DFT results

r2SCAN predicts that HfTi2Mn (F-43m) has a max. atomic moment of 3.39 μ_B, a saturation magnetization of 0.19 T and an abs(P(E_F)) of 78 %.
r2SCAN gives orthorhombic CaCu3Pd2 (#65) a net magnetic moment μ of 0.00 μB/atom.
r²SCANh gives Cu16Zn8TiSn7S32 (Cm) an average volume per atom of 19.7 Å³/atom.
r2SCAN gives BiInO3 (Pna21) a rigidity modulus of 48 GPa and a Young's modulus E of 125 GPa.